Computed values

| Crystal | Symmetry | System | Method | Remark | Result |
|---|---|---|---|---|---|
| C3 Si2 Ta1 | P3m1, trigonal | - | LDA | - | density of states within about 0.2 eV of the Fermi level 0.411 states/eV per atom |
| Nb (columbium) | Im-3m, cubic | (110) face, slab thickness = 11.7 Å | PBE | - | density of states within about 0.2 eV of the Fermi level 1.438 states/eV per atom |
| Al1 Li1 Si2 Y1 | Imm2, orthorhombic | - | PBEsol | - | density of states within about 0.2 eV of the Fermi level 0.471 states/eV per atom |
| MnAu2 | I4/mmm | (001) surface, 12.9 Å film | PBE | - | density of states within about 0.2 eV of the Fermi level 0.499 states/eV per atom; spin polarisation near the Fermi level -44.39 %; largest spin moment on one atom 3.872 μB |
| L10 NiPt | P4/mmm | (110) surface, 9.5 Å film | PBEsol | - | density of states within about 0.2 eV of the Fermi level 1.546 states/eV per atom; spin polarisation near the Fermi level -57.23 %; largest spin moment on one atom 0.834 μB |
| Hf1 N3 Zr2(010) surface | C2/m, monoclinic | slab thickness = 14.4 Å | r2SCAN | - | density of states within about 0.2 eV of the Fermi level 0.345 states/eV per atom |
| HgIn2 | I4/mmm | (100) surface, 3.4 Å film | PBEsol | - | density of states within about 0.2 eV of the Fermi level 0.646 states/eV per atom |
| Ba2Ni5Ge4 | C2/m | (100) surface, 16.2 Å film | WC | doubtful | density of states within about 0.2 eV of the Fermi level 0.545 states/eV per atom |
| rutile vanadium(IV) oxide(001) surface | P4<sub>2</sub>/mnm, tetragonal | slab thickness = 7.1 Å | PBE | - | density of states within about 0.2 eV of the Fermi level 0.453 states/eV per atom; spin polarisation near the Fermi level 95.09 %; largest spin moment on one atom 0.740 μB |
| Hf1 Si6 Ta2(001) surface | C222, orthorhombic | slab thickness = 19.9 Å | r2SCAN | - | density of states within about 0.2 eV of the Fermi level 0.381 states/eV per atom |
| Ag1 Ti2 Zn1(110) surface | P4/mmm, tetragonal | slab thickness = 8.0 Å | LDA | - | density of states within about 0.2 eV of the Fermi level 1.456 states/eV per atom; spin polarisation near the Fermi level 2.58 %; largest spin moment on one atom 0.560 μB |
| rock-salt InN | Fm-3m | (110) surface, 6.6 Å film | PBE | - | density of states within about 0.2 eV of the Fermi level 0.192 states/eV per atom |
| D023-ZrGa3 | I4/mmm | (100) surface, 4.0 Å film | WC | doubtful | density of states within about 0.2 eV of the Fermi level 0.525 states/eV per atom |
| Co1 Ge1 Ir1 Si1(001) surface | P2<sub>1</sub>, monoclinic | slab thickness = 9.4 Å | PBEsol | - | density of states within about 0.2 eV of the Fermi level 0.717 states/eV per atom |
| PtPdGeSi | Pmn21 | - | r2SCAN | - | density of states within about 0.2 eV of the Fermi level 0.227 states/eV per atom |
| N3 Nb1 Ti2 | I4/mmm, tetragonal | - | PBE | - | density of states within about 0.2 eV of the Fermi level 0.427 states/eV per atom |